β-Co2As2O7 (C2/m) by PET-OMat-S (machine-learned potential) (remark: without LO-TO splitting) -> highest phonon wavenumber at q = 0 (without LO–TO splitting) 934 cm⁻¹